Simulation summary

| Formula | Space group | Case | Method | Remark | Highest zone-center phonon frequency [cm⁻¹] |
|---|---|---|---|---|---|
| Ti3Mo3CN2 | #157 | - | DFT-PBEsol | without LO-TO splitting | 689 |
| VCuTe2 | #11 | - | PET-OMat-S (machine-learned potential) | without LO-TO splitting | 248 |
| carbon diselenide | #136 | under 3 GPa pressure | rVV10 | without LO-TO splitting | 1239 |
| W4S7Te | #156 | - | GFN1-xTB (tight binding) | without LO-TO splitting | 450 |
| Cr6AlP | #200 | - | HSEsol | without LO-TO splitting | 461 |
| Pd5Sn | #59 | - | DFT-PBEsol | without LO-TO splitting | 213 |
| CrCo7 | #187 | - | DFT (r2SCAN) | doubtful; without LO-TO splitting | 288 |
| Pb3ZnSeTe3 | #156 | - | DFT (LDA) | without LO-TO splitting | 189 |